Task: estimate the CCSD(T) with measured sublimation enthalpies result for the reaction MoH2Cp2(g) + 5 O2(g) → Mo(s) + 10 CO(g) + 6 H2(g).
Answer: ΔHr at 298 K -14.50 eV

Q: What does ωB97M(2) with measured sublimation enthalpies give for the overall reaction WO2Cl2(g) + 3 H2(g) → W(s) + 2 HCl(g) + 2 H2O(g) (remark: the same calculation in ωB97M-V missed its lab check)?
A: The ΔHr at 298 K is 0.78 eV.

Task: estimate the ωB97M(2) with measured sublimation enthalpies and rev-vdW-DF2's formation energy of the solid result for the reaction Co(Me-amd)2(g) + 2 SiH3N(CH3)2(g) → CoSi2(s) + 2 CH3CHNCH3(g) + 2 CH3NCH2(g) + 2 HCN(g) + 5 H2(g) (Me-amd: N,N'-dimethylacetamidinate) (remark: the same calculation in ωB97M-V missed its lab check).
Answer: ΔHr at 298 K 3.14 eV

Task: estimate the ωB97M-V with measured sublimation enthalpies result for the reaction Pt(CH3)3Cp(g) + 23/2 O2(g) → Pt(s) + 8 CO2(g) + 7 H2O(g) (remark: this method missed its lab check).
Answer: ΔHr at 298 K -51.75 eV